Computed values

Task: estimate the LDA result for α-In2Se3-type Al2SeTe2 QL, atomic order Se-Al-Te-Al-Te (bottom first) (optimized from a polar initial structure, lower metal tetrahedrally and upper metal octahedrally coordinated) (remark: not checked against measurements; rough, as the gap is nearly or fully closed; another form is lower than the polar one).
Answer: distance between the top and bottom atomic planes 6.67 angstrom, vertical position of the middle anion relative to the mean of the two metal heights (positive up) 0.420 angstrom, out-of-plane 2D polarization (positive upward) -11.12 pC/m and electrostatic potential difference (top vacuum minus bottom vacuum) -1.256 V